Formula; Space group; Case; Theory; Remark; Result
ZnInF5; C2/c; -; hybrid DFT (HSE06); -; "unit-cell parameter a 8.754 Å; cell parameter along the b axis 6.514 Å; unit cell dimension c 7.371 Å"
niobium diboride; P-3m1; vanadium dopant on a niobium site, 1 in 18; GAM; -; substitutional energy 0.51 eV
TiAg2Al; -; (110) film, about 8 Å thick, with W for the outermost Ti; DFT (PBEsol); doubtful; mean density of states in a window of roughly ±0.2 eV centred on EF 0.820 states/eV per atom
ZrVS2Se2; P2/m; sheet, 1 layer; TASK; -; work function Φ 5.98 eV
Y5HfN6; C2/m; (010) surface plane, 10.1 Å film; r²SCAN+D3(BJ)-ATM; -; mean density of states in a window of roughly ±0.2 eV centred on EF 0.243 states/eV per atom
La2IrNi4Sb3; P-4m2; neutral Ni-on-Sb antisite (4-fold site), 30-atom cell; DFT (r2SCAN); -; mean density of states in a window of roughly ±0.4 eV centred on EF 0.843 states/eV per atom
Zn5S2Se3; Cm; Ga substituting for Zn (site 3 of 3), 1 in 15; OFR2; doubtful: the moment doesn't fit the electron count, so bands are partly filled on this k-mesh; "total spin magnetic moment of the cell 0.889 Bohr magnetons; largest single-site spin moment (m_max) 0.240 Bohr magnetons"
ordered Hf0.5Ti0.5Se2; Imma; neutral fluorine interstitial (F_i), 24-atom cell; DFT (r2SCAN); doubtful; "total spin magnetic moment of the cell 0.301 Bohr magnetons; largest single-site spin moment (m_max) 0.122 Bohr magnetons"
D011 nickel trialuminide; -; (001) surface plane, 12.0 Å film; DFT (r2SCAN); -; mean density of states in a window of roughly ±0.2 eV centred on EF 0.301 states/eV per atom
Y4InSeS2; I-4m2; -; r²SCAN+D3(BJ); -; mean atomic volume 23.8 Å3/atom
Y3Fe4Si4; I-43m; neutral xenon interstitial (Xe_i), 33-atom cell; hybrid DFT (HSE06); -; mean density of states in a window of roughly ±0.4 eV centred on EF 0.407 states/eV per atom
SrAu5Zn; I-4m2; (100) surface plane, 3.6 Å film; DFT (r2SCAN); -; work function Φ 4.84 eV